Calculated properties

A15 Nb3Ga (Pm-3n), (211) surface by r²SCAN → surface energy per unit area 2.03 J m⁻²
Ti2VO4 (C2/m), temperature: 300 by r²SCAN+U (remark: without scattering by spins) → r2SCAN+U Boltzmann-transport lattice thermal conductivity κ_l along the highest-κ direction at 300 K 22.12 W/(m·K), average lattice thermal conductivity of the isotopically pure crystal at 300 K (BTE, r2SCAN+U) 19.20 W/(m·K), κ_L along a at 300 K (BTE, r2SCAN+U) 13.91 W/(m·K), lattice thermal conductivity along the b axis at 300 K (BTE, r2SCAN+U) 20.89 W/(m·K), κ_L along c at 300 K (r2SCAN+U, phonon BTE) 21.70 W/(m·K)
CuZn2AlTe4 (I-42m) by r²SCAN → mass density 5.43 g/cc, decomposition energy ΔE_d (compound minus competing phases) 0 meV/atom, cohesive energy per atom 2.94 eV atom⁻¹
Tl2MoO4 (C2) by r²SCANh → magnetization M 0.00 Bohr magnetons per atom
ScPdGe (P-62m) by r²SCAN+rVV10, from the optical spectrum → Drude plasma frequency 3.74 eV
Hf2Se (P63/mmc) by r²SCAN → V/N 20.9 A^3/atom
Pb2La4Cl3 (P-3m1) by anisotropic Eliashberg theory in r²SCAN → anisotropic Migdal–Eliashberg critical temperature T_c calculated with r²SCAN 0.4 K
Ba5SrO6 (C2/m) by r²SCAN → K_0 78 GPa
Ga4GeS4 (Pa-3), temperature: 500 by r²SCAN+rVV10 → c-axis lattice thermal conductivity at 500 K from the Boltzmann transport equation with r2SCAN 5.01 W/(m·K)
zinc-blende InP, temperature: 600, bands: hse06, carriers: holes, doping: 19 by strained cells' stresses (r²SCAN) → longitudinal (P-wave) modulus fed into AMSET 114 GPa
AgCu2SbS4 (Pmn21), (110) surface by r²SCAN → surface energy per unit area 0.22 J m⁻²
BaPdSn (P21/c) by r²SCAN → calculated bandgap 0.00 eV
SrRh6Si4 (P-6m2) by r²SCAN, from the optical spectrum → Drude plasma frequency 3.32 eV
Na2Sn4O9 (P-3c1) by r²SCAN+rVV10 → phonon thermal conductivity κ_ph in the direction where it is highest, from the Boltzmann equation with r2SCAN at 300 K 9.73 W/(m·K)
Sr2CaSb2(121) slab (Ibam) by r²SCAN+rVV10 → surface energy per unit area 0.64 J m⁻²
HgZr2O5 (Cmcm) by HSE → calculated bandgap 3.53 eV